DFT results

Formula & Space group & Case & Functional & Remark & Result \\
\hline
Mg$_3$CdZn$_2$O$_6$ & P3m1 & +1% (0001) biaxial strain & LDA & - & calculated band gap 0.71 eV \\
willemite-II Si$_3$N$_4$ & I$\bar{4}$3d & uniaxially strained by +2.4% along [111] & RPBE & doubtful & hole mass (harmonic mean over directions) 1.352 m_e \\